Crystal & Symmetry & Functional & Remark & Formation energy by the RPA [eV per atom] & experimental value \\
\hline
Li2ZnSn & Fm-3m & the RPA on formation and cohesion (on PBEsol's orbitals) & from white Sn & -0.28 & - \\
MnP-type NiSi & #62 & the RPA on formation and cohesion (on PBEsol's orbitals) & - & -0.41 & formation enthalpy = -85.9 kJ/mol \\